When Mg2LaZn2 [I4/mmm] (-3% biaxial strain in the (110) plane) is calculated with HISS+SOC, the calculated bandgap is 0.00 eV.
When Ca1 I1 Na1 Te1 [#160] is calculated with mTASK, the calculated bandgap is 4.42 eV.
When Au1 Nb4 [#87] is calculated with WC, the calculated bandgap is 0.00 eV.
When Co1 Fe2 Ni2 Pt1 [#99] ((110) plane strained biaxially by -1.6%) is calculated with HISS (remark: doubtful: it relaxed to a cell whose proportions differ from the given one's by over 8%), the calculated bandgap is 0.00 eV.
We ran HSE06+D3(BJ) on B2 Y3 [#166] and found that its calculated bandgap is 0.00 eV.
We ran GGA-PBEsol on wurtzite CdSe [P63mc] (+1.5% uniaxial strain along [11-20]) and found that its calculated bandgap is 0.50 eV. Experiment gives unstrained CdSe (wurtzite, P63mc) a band gap of 1.73 eV (at Γ).
We ran GGA-PBEsol on double perovskite NaBa2O6I and found that its calculated bandgap is 2.48 eV.
When Al2 Ga2 N1 P3 [#5] is calculated with HSE06, the calculated bandgap is 1.73 eV.
When B2PSb [R3m] (+1% uniaxial strain along [0001]) is calculated with HSE06, the calculated bandgap is 0.85 eV.
When MgV2S6 [C2/m] is calculated with SCAN, the calculated bandgap is 0.89 eV.
We ran revM11 on Cl6 K3 Sc1 [#148] and found that its calculated bandgap is 10.92 eV.
When Al2 In1 P2 Sb1 [#44] is calculated with SCAN, the calculated bandgap is 0.49 eV.